Compound	Symmetry	System	Theory	Remark	Shortest interatomic distance d_min [Å]
Tl3Cs2Cl5	C2/m	-	HSE06	-	3.084
In2AgBa2	C2/m	-	GGA-PBEsol	-	2.841
ThPo2Br2	C2/m	-	GGA-PBEsol	-	2.892
PtCoSi2	P21	-	r²SCAN	-	2.287
AgTeI	C2/m	-	r²SCAN	-	2.701
Ru2Si	C2/m	-	GGA-PBEsol	-	2.400
PtLi2O3	C2/m	-	r²SCAN	-	2.026
monoclinic NbAlO4	-	-	HSE06	-	1.780
Y2ScIn3Se6	C2/m	-	HSE06	-	2.742
SnCdAsSb	Cc	-	r²SCAN	-	2.643
CuRhSe4	P2/m	-	r²SCAN	-	2.373
Au5Cu4Ga2	C2/m	-	GGA-PBEsol	-	2.603
IrFeCaP2(1 0 0) surface	I-4m2	t_film = 7.8 Å	GGA-PBEsol	doubtful: the cells may differ in a second way, such as a distortion that only some of them made, so their differences needn't come from the stated change	2.092
VCsCl6	C2/m	-	HSE06	-	2.224
RuSbAs	P21/c	-	r²SCAN	-	2.487
Y3CeS6	P21/m	-	GGA-PBEsol	-	2.642